Simulation summary

| formula | space group | case | theory | remark | density of states within about 0.4 eV of the Fermi level [states/eV per atom] |
|---|---|---|---|---|---|
| Zr₈CO₃ | C2/m, No. 12 | neutral missing O atom (VO) (site 1 of 2), 36 atoms per supercell | r2SCAN meta-GGA | - | 0.601 |
| ScCu₄Al | F4̄3m, No. 216 | Ge atom occupying an Al lattice site (GeAl), 1/4 substitution | r2SCAN meta-GGA | - | 0.269 |
| TaV₂Ga | P4/mmm, No. 123 | - | DFT-LDA | - | 0.867 |
| HfNb2VN4 | P3m1 | neutral N interstitial, 32-atom cell | TM | - | 0.331 |
| rutile-type ruthenium(IV) oxide | - | - | DFT-LDA | - | 0.673 |
| V₂MoFe | P4/mmm, No. 123 | neutral missing Mo atom (Va_Mo), 32 atoms per supercell | r2SCAN meta-GGA | doubtful: the average over energy may be far from the value at the Fermi level itself, and can even change the other way | 0.734 |
| CaRuRhC₂ | I4̄m2, No. 119 | Ag atom occupying a Ru lattice site (AgRu), 1/5 substitution | DFT-LDA | - | 0.311 |
| Zr₈N₂O | C2/m, No. 12 | neutral missing Zr atom (VZr) (12-fold site), 33 atoms per supercell | BEEF-vdW | - | 0.697 |